Computed values

* Mg4Y5Zn [P4/mmm], Ca substituting for Y (site 2 of 3), 20% Ca: r2SCAN+SOC near-Fermi-level density of states (DOS, window half-width ≈ 0.4 eV) 0.878 states/eV per atom
* tetragonal intermetallic LaCoGa₆ [No. 123], In_{Ga} (next to 2 Co and 3 Ga), 1 of 24 replaced: r2SCAN+SOC (remark: doubtful: it includes the strain energy of another functional's geometry) ΔE_sub 0.42 eV
* RuCo3Cu4Au [Imm2]: r²SCAN E_f 0.19 eV atom⁻¹
* K2Hg2SO3Cl4 [P21/m], neutral S-on-Hg antisite (next to 2 Cl), 24-atom cell: rev-vdW-DF2 (remark: doubtful: the moment doesn't fit the electron count, so bands are partly filled on this k-mesh) total magnetic moment per cell 1.5 Bohr magnetons, highest spin magnetic moment among all atomic sites 0.612 Bohr magnetons
* trigonal intermetallic Au₄Ag₅InSn₂ [No. 156], Zn_{Sn} (site 1 of 2), 1 of 8 replaced: r²SCAN a-axis lattice constant 3.059 Å, length of lattice vector c 28.20 Å, average bond length at the dopant site (12 nearest neighbors) 2.969 Å, atomic volume change ΔΩ/Ω_0 -1.372 %
* SrCaAg [I4mm], neutral Ca vacancy, 27-atom cell: rMS-RPBEl near-Fermi-level density of states (DOS, window half-width ≈ 0.4 eV) 0.850 states/eV per atom
* rhombohedral intermetallic La₂Rh (112̄0) [No. 166], 10.6 Å thick: r²SCAN computed energy gap 0.00 eV
* orthorhombic La₃Pd₃Ge (lanthanum palladium germanide) [No. 44], (010) facet, 8.6 Å thick: r²SCAN near-Fermi-level density of states (DOS, window half-width ≈ 0.2 eV) 0.688 states/eV per atom
* Ba4TeI4 [C2/m]: BEEF-vdW near-Fermi-level density of states (DOS, window half-width ≈ 0.2 eV) 0.464 states/eV per atom
* tetragonal Rb₃TcO₄ (rubidium technetium oxide) [No. 121]: MACE-MPA-0 (machine-learned potential) C44 7.15 GPa, maximum zone-centre phonon frequency ω_max of the modelled cell 720.9 1/cm, ν_VRH 0.360, longitudinal wave speed c_L in a polycrystal 3.151 km s⁻¹, speed of sound (shear waves, polycrystal) 1.473 km s⁻¹, elastic Debye temperature θ_D 175.5 K
* tetragonal intermetallic Sr₂Rh₄ZnSn₃ [No. 115]: OFR2 (remark: doubtful: it includes the strain energy of another functional's geometry) E_f -0.59 eV atom⁻¹
* Sc2IrAg [Fm-3m], neutral Sc vacancy, 32-atom cell: HSE06 near-Fermi-level density of states (DOS, window half-width ≈ 0.4 eV) 0.477 states/eV per atom